First-principles data

## orthorhombic SrZn2InGa (space group Imm2)
GGA-PBEsol results
bulk modulus K: 56 GPa